DFT results

Crystal	Symmetry	System	Functional	Result	experiment
wurtzite AlN	-	(112̄0) surface plane, 9.4 Å film	MACE-MPA-0 (machine-learned potential)	surface energy 2.1 J/m²	-
NbWMo	P3m1, no. 156	neutral W on the Nb site, 27-atom cell	DFT (PBEsol)	density of states within about 0.4 eV of the Fermi level 0.486 states/eV per atom	-
α-quartz SiO2	P3221	(0001) surface, 5.4 Å film	PW91	electron affinity 4.3 eV	SiO2 (amorphous): electron affinity = 0.9 eV (298 K)
AuCu3-type ScIn₃	Pm3̄m, no. 221	-	DFT (PBEsol)	formation energy -0.4 eV per atom	-